{"formula": "Pd₂AuTe₆", "sg": "P3̄1m", "case": "P3̄1m-ordered, unlike-pair fraction 33%", "xc": "r²SCAN", "average volume per atom [Å3/atom]": 25.3}
{"formula": "Fe3Co2Pd", "sg": "P-3m1", "xc": "r²SCAN", "average volume per atom [Å3/atom]": 12.3}
{"formula": "Mg₂Cd₃ZnO₆", "sg": "P2/m", "xc": "r²SCAN", "average volume per atom [Å3/atom]": 11.9}
{"formula": "NbV2S5Se", "sg": "P3m1", "xc": "rev-vdW-DF2", "average volume per atom [Å3/atom]": 17.9}